DFT results

| compound | symmetry | system | functional | remark | result |
|---|---|---|---|---|---|
| beta-Ga₂O₃ | - | substitutional Re impurity at the Ga site, on the Ga site with 6 O neighbours at a mean 2.00 Å, net spin 0 μB at charge +4 and 1 μB at charge +3, in a metastable form at charge +4 | HSE06 | from an extrapolated curve; such barriers missed their lab check, and real ones can be far lower | classical electron capture barrier at charge +4 from the configuration coordinate diagram 1.60 eV |
| 3C-SiC | F-43m | Cu on Si's site, net spin 2 μB at charge +1 and 3 μB at charge 0 | HISS | the spin is unsure; such barriers missed their lab check, and real ones can be far lower | classical h⁺ capture barrier (CCD curve crossing, q_initial = 0) 0.00 eV; Marcus hole-capture barrier, q = 0 0.00 eV |
| monoclinic ZrO₂ | - | substitutional Sr impurity at the Zr site, net spin 2 μB at charge +2 and 1 μB at charge +1, in a metastable form at charge +1 | DD-r2SCAN | the same atoms are lower as another defect; the host also self-traps holes; from an extrapolated curve; such barriers missed their lab check, and real ones can be far lower | classical h⁺ capture barrier (CCD curve crossing, q_initial = +1) 0.03 eV; Marcus hole-capture barrier, q = +1 0.05 eV |
| diamond cubic Si | Fd-3m | Bi on Si's site next to S on Si's site, net spin 0 μB at charge +1 and 1 μB at charge 0 | DD-r2SCAN | it has rearranged away from the named sites; from an extrapolated curve; such barriers missed their lab check, and real ones can be far lower | classical electron capture barrier at charge +1 from the configuration coordinate diagram 0.15 eV |